Simulation summary

Task: estimate the PBEsol result for Al<sub>2</sub>In<sub>2</sub>SnO<sub>8</sub> [C2/m, no. 12].
Answer: ΔH<sub>f</sub> -2.18 eV per atom

Q: What does r2SCAN give for CaZn4Se5 [I-4m2]?
A: The atomic volume is 24.9 A^3/atom.

Task: estimate the HSE06 result for ordered YHg<sub>0.75</sub>Zn<sub>0.25</sub> [P4/mmm, no. 123] (at 8 GPa).
Answer: lowest zone-center optical phonon frequency (negative if imaginary) 51.30 1/cm

Q: What does PBEsol give for AlBP<sub>2</sub> [R3m, no. 160] (at 6 GPa)?
A: The lowest zone-center optical phonon frequency (negative if imaginary) is 115.9 1/cm.